According to optB88-vdW//rev-vdW-DF2, the reaction SiH2SiH2* → 2 SiH2* on Mo/Si-terminated tetragonal MoSi2(110) (remark: the same calculation in rev-vdW-DF2 missed its lab check) has an activation energy from the adsorbed reactant of 0.46 eV. At the optB88-vdW//rev-vdW-DF2 level, the elementary step Ti(NH)F* → Ti(NH)* + F* at the N/Ti-terminated (100) surface of TiN (remark: the same calculation in rev-vdW-DF2 missed its lab check) shows an activation energy from the adsorbed reactant of 2.07 eV. At the rev-vdW-DF2 level, the reaction Rh(acac)* → Rh(CH3C(O)CC(CH3)O)* + H* on Al/Rh-terminated RhAl(110) (acac: acetylacetonate) (remark: this method missed its lab check) shows an activation energy from the adsorbed reactant of 0.67 eV. At the r2SCAN+rVV10//rev-vdW-DF2 level, RhCl(PF3)(a) → RhCl(a) + PF3(a) on iodine-precovered rhodium (111) at 4.0 I nm⁻² (in-plane cell area 1.01 nm²) (remark: the same calculation in rev-vdW-DF2 missed its lab check on clean surfaces' barriers; the barrier may be too high, as the path starts above the reactants' lowest state; the slab's lower magnetic state isn't used) shows an activation energy from the adsorbed reactant of 0.99 eV, a reverse reaction barrier with respect to separately adsorbed products of 1.32 eV and a ΔEa,app (covered − clean), with gas-phase reference states of 1.06 eV. At the rev-vdW-DF2 level, the reaction Ru(acac)* → Ru* + acac* on Ru(10-11) (acac: acetylacetonate) (remark: this method missed its lab check; close to its periodic image, so may depend on the cell's size; the barrier may be too low, as DFT didn't follow the whole path) shows an activation energy from the adsorbed reactant of 0.65 eV. According to rev-vdW-DF2, the bond scission of adsorbed CH3CCH2 that gives CH3CCH* and H* on tungsten (110) (remark: this method missed its lab check; the saddle is mainly another motion than the bond's breaking) has an activation energy from the adsorbed reactant of 0.06 eV. According to optB88-vdW//rev-vdW-DF2, the reaction Sc(C2H5)Br2* → ScBr2* + C2H5* on Al/Sc-terminated Al3Sc(111) (remark: the same calculation in rev-vdW-DF2 missed its lab check) has an activation energy from the adsorbed reactant of 0.58 eV. According to r2SCAN+rVV10//rev-vdW-DF2, the decomposition of surface-bound Al(CH3)2Cl2 to surface-bound Al(CH3)Cl2 and CH3 on aluminum-terminated Al3Ta(110) (remark: the same calculation in rev-vdW-DF2 missed its lab check; a lower path, on which other bonds change too, may exist) has an activation energy from the adsorbed reactant of 1.15 eV. At the optB88-vdW//rev-vdW-DF2 level, the reaction Ir(cyclo[C(CHCH3)CHCHCHCH])(chd)* → Ir(chd)* + cyclo[C(CHCH3)CHCHCHCH]* on Ir(111) (chd: 1,3-cyclohexadiene) (remark: the same calculation in rev-vdW-DF2 missed its lab check) shows an activation energy from the adsorbed reactant of 0.47 eV. According to rev-vdW-DF2, the reaction SiHCl3* → SiHCl2* + Cl* on Mo(110) (remark: this method missed its lab check; the path may rise further; it probably has a faster way to split; only an estimate, as no saddle converged; further bonds break past the saddle) has an activation energy from the adsorbed reactant of 0.15 eV and a transition-state energy relative to the gas-phase reactant of -0.48 eV. At the r2SCAN+rVV10//rev-vdW-DF2 level, the elementary step CH3NH* → CH3N* + H* at the Al/Ir-terminated (110) surface of IrAl (remark: the same calculation in rev-vdW-DF2 missed its lab check) shows an activation energy from the adsorbed reactant of 0.88 eV. According to RPBE//rev-vdW-DF2, the reaction CH3* → CH2* + H* on Cu(111) has an activation energy from the adsorbed reactant of 1.47 eV. According to r2SCAN+rVV10//rev-vdW-DF2, the splitting of adsorbed Al(N(CH3)2)F2 into surface-bound Al(N(CH3)2)F and one fluorine adatom on the Al/Ni-terminated (110) face of NiAl (remark: the same calculation in rev-vdW-DF2 missed its lab check) has an activation energy from the adsorbed reactant of 0.94 eV and a transition-state energy relative to the gas-phase reactant of -1.66 eV. According to rev-vdW-DF2, the dissociation step Mo(NH)(OH)(ad) → Mo(OH)(ad) + NH(ad) on β-Mo2N(001) with mixed Mo/N termination (remark: this method missed its lab check) has an activation energy from the adsorbed reactant of 1.47 eV. According to optB88-vdW//rev-vdW-DF2, the reaction CNH* → NH* + C* on Ni/Si-terminated NiSi(111) (remark: the same calculation in rev-vdW-DF2 missed its lab check) has an activation energy from the adsorbed reactant of 1.40 eV. At the r2SCAN+rVV10//rev-vdW-DF2 level, the reaction Hf(cyclo[CCHCHCHCH])* → Hf* + cyclo[CCHCHCHCH]* on Hf/N-terminated HfN(100) (remark: the same calculation in rev-vdW-DF2 missed its lab check; the program warned about an electronic state; DFT didn't follow the whole path) shows an activation energy from the adsorbed reactant of 1.97 eV. According to RPBE//rev-vdW-DF2, the surface reaction CH3CO* → CH2CO* + H* on the Si-terminated IrSi(011) surface (axes b < a < c) has an activation energy from the adsorbed reactant of 1.28 eV. According to r2SCAN+rVV10//rev-vdW-DF2, the surface reaction HN(CH3)2* → N(CH3)2* + H* on the Si-terminated PtSi(011) surface (axes b < a < c) (remark: the same calculation in rev-vdW-DF2 missed its lab check) has an activation energy from the adsorbed reactant of 0.97 eV and a transition-state energy relative to the gas-phase reactant of -0.96 eV. At the RPBE//rev-vdW-DF2 level, AlH2(N(CH3)2)* decomposition to AlH2* and N(CH3)2* on the aluminum-terminated (100) surface of RuAl shows an activation energy from the adsorbed reactant of 1.05 eV and a transition-state energy relative to the gas-phase reactant of -0.76 eV. According to RPBE//rev-vdW-DF2, the reaction Ta(N(CH3)2)2N* → Ta(N(CH3)2)2* + N* on N-terminated ε-TaN(10-11) (remark: the saddle has no imaginary mode on a rigid slab) has an activation energy from the adsorbed reactant of 1.59 eV. According to rev-vdW-DF2, the elementary step SiH2F* → SiHF* + H* at the Si/Ti-terminated (0001) surface of Ti5Si3 (remark: this method missed its lab check; the program warned about an electronic state) has an activation energy from the adsorbed reactant of 0.51 eV. According to rev-vdW-DF2, the reaction Ti(CH3CH(CH3)O)2* → Ti(CH3CH(CH3)O)* + CH3CH(CH3)O* on Si-terminated C54-TiSi2(111) (remark: this method missed its lab check) has an activation energy from the adsorbed reactant of 0.31 eV. At the optB88-vdW//rev-vdW-DF2 level, the reaction SiH3N(CH3)2* → N(CH3)2* + SiH3* on Si-terminated NiSi2(111) (remark: the same calculation in rev-vdW-DF2 missed its lab check; only an estimate, as no saddle converged) shows an activation energy from the adsorbed reactant of 0.45 eV and a transition-state energy relative to the gas-phase reactant of -0.52 eV. According to r2SCAN+rVV10//rev-vdW-DF2, CH3C(CH2)OH_ads → CH3C(CH)OH_ads + H_ads on silicon-terminated CoSi2(111) (remark: the same calculation in rev-vdW-DF2 missed its lab check) has an activation energy from the adsorbed reactant of 0.40 eV and a transition-state energy relative to the gas-phase reactant of -0.58 eV.